Calculated properties

monoclinic HfO2 (space group P21/c), interstitial Ta, charge +2, spin 1/2, about C1 symmetry, nucleus: O with 3 Hf at 2.11 to 2.32 Å and 1 Ta at 2.19 Å, 2.19 Å from the atom with the most spin / HSE06 / ¹⁷O A_iso -2.29 MHz / axial component of the ¹⁷O hyperfine tensor, (A∥ − A_iso)/2 -2.96 MHz / local spin population from Voronoi analysis 0.034 electrons / atomic p spin population ρp (PAW sphere) 0.007 electrons
low quartz (O₂Si), aluminum substituting for silicon neighboring an interstitial fluorine atom, charge +1, spin 1/2, about C1 symmetry, nucleus: O with 1 Si at 1.62 Å and 1 Al at 1.69 Å, 2.63 Å from the atom with the most spin / r2SCAN on HSE06 geometries (remark: a lower, rearranged state exists; HSE06, which gave the structure, may spread the hole too far; in a test radical the isotropic part was over 25% off the all-electron value) / ¹⁷O A_iso -26.9 MHz / axial component of the ¹⁷O hyperfine tensor, (A∥ − A_iso)/2 -40.1 MHz
alpha-Al₂O₃, aluminum-site vacancy, charge +3, spin 2, about C1 symmetry, nucleus: O with 4 Al at 1.87 to 1.99 Å, 2.31 Å from the atom with the most spin / HSE06 (remark: a lower, rearranged state exists; the state is in doubt; the ground state is unsure) / ¹⁷O A_iso -6.95 MHz / axial component of the ¹⁷O hyperfine tensor, (A∥ − A_iso)/2 -5.93 MHz / nuclear quadrupole coupling constant of ¹⁷O 3.08 MHz / asymmetry parameter η 0.73 / local spin population from Voronoi analysis 0.135 electrons / spin-up minus spin-down s occupation in the atom's PAW sphere 0.004 electrons
ordered Hf₀.₅Zr₀.₅O₂ (space group No. 7), lanthanum substituting for hafnium, polar orthorhombic phase, Hf and Zr in alternate (001) planes, charge 0, spin 1/2, about C1 symmetry, nucleus: O with 2 Hf at 2.13 to 2.20 Å, 1 Zr at 2.27 Å and 1 O at 2.28 Å, with the most spin / r2SCAN on HSE06 geometries (remark: a lower, rearranged state exists; the defect's images may have set the spin's place; in a test radical the isotropic part was over 25% off the all-electron value) / ¹⁷O A_iso -81.4 MHz / axial component of the ¹⁷O hyperfine tensor, (A∥ − A_iso)/2 -82.0 MHz
baddeleyite (O₂Zr), oxygen-site vacancy, charge +1, spin 1/2, on the O site with 3 Zr at a mean 2.09 Å, about C1 symmetry, nucleus: O with 4 Zr at 2.12 to 2.36 Å, 4.43 Å from the atom with the most spin / PBEsol on HSE06 geometries / ¹⁷O A_iso -4.53 MHz / axial component of the ¹⁷O hyperfine tensor, (A∥ − A_iso)/2 -3.25 MHz / nuclear quadrupole coupling constant of ¹⁷O -0.63 MHz / local spin population from Voronoi analysis 0.058 electrons
monoclinic Ga₂O₃, carbon substituting for oxygen neighboring an oxygen-site vacancy, charge +1, spin 1/2, on the O site with 3 Ga at a mean 1.91 Å and the O site with 4 Ga at a mean 2.01 Å, about Cs symmetry, nucleus: O with 4 Ga at 1.87 to 2.18 Å, 2.83 Å from the atom with the most spin, mean of 2 alike / DD-PBE0 on HSE06 geometries (remark: this charge is never the stable one) / ¹⁷O A_iso -8.13 MHz / axial component of the ¹⁷O hyperfine tensor, (A∥ − A_iso)/2 -2.85 MHz / local spin population from Voronoi analysis 0.017 electrons
GaInO₄Zn (space group No. 10), aluminum substituting for zinc neighboring a zinc-site vacancy, Ga and Zn ordered in rows, charge 0, spin 1/2, about C1 symmetry, nucleus: O with 3 In at 2.10 Å, 3.1 Å from the atom with the most spin / HSE06 (remark: this charge is never the stable one) / ¹⁷O A_iso -7.83 MHz / axial component of the ¹⁷O hyperfine tensor, (A∥ − A_iso)/2 -5.49 MHz / nuclear quadrupole coupling constant of ¹⁷O 3.34 MHz / asymmetry parameter η 0.19 / local spin population from Voronoi analysis 0.030 electrons / spin-up minus spin-down s occupation in the atom's PAW sphere 0.001 electrons